Simulation summary

Crystal & Space group & Functional & Result \\
\hline
LaCd2I7 & C2/m & a calculation of effective masses (r2SCAN on HSE06+D3's structure, without spin-orbit coupling) & energy separation between the VBM and the opposite-spin valence band edge 0.00 eV \\
calcium indate (CaIn2O4) & No. 227 & a calculation of effective masses (r2SCAN on HSE06's structure, without spin-orbit coupling) & energy separation between the VBM and the opposite-spin valence band edge 0.00 eV \\
double perovskite cesium silver antimony chloride & No. 225 & a calculation of effective masses (r2SCAN on HSE06's structure, without spin-orbit coupling) & energy separation between the VBM and the opposite-spin valence band edge 0.00 eV; average effective mass of the heavier carrier (r2SCAN) 0.48 mₑ \\
KTaN2 & No. 122 & a calculation of effective masses (r2SCAN on HSE06's structure, without spin-orbit coupling) & energy separation between the VBM and the opposite-spin valence band edge 0.00 eV \\
Bi2TeO6 & Cmce & a calculation of effective masses (r2SCAN on HSE06's structure, without spin-orbit coupling) & energy separation between the VBM and the opposite-spin valence band edge 0.00 eV \\
perovskite strontium tantalum oxynitride & No. 140 & a calculation of effective masses (r2SCAN on HSE06's structure, without spin-orbit coupling) & energy separation between the VBM and the opposite-spin valence band edge 0.00 eV; average effective mass of the heavier carrier (r2SCAN) 0.50 mₑ \\
pyroxene CaZnGe2O6 & - & a calculation of effective masses (r2SCAN on HSE06's structure, without spin-orbit coupling) & energy separation between the VBM and the opposite-spin valence band edge 0.00 eV \\
Ba7TiSn6O21 & No. 148 & a calculation of effective masses (r2SCAN on HSE06's structure, without spin-orbit coupling) & energy separation between the VBM and the opposite-spin valence band edge 0.00 eV \\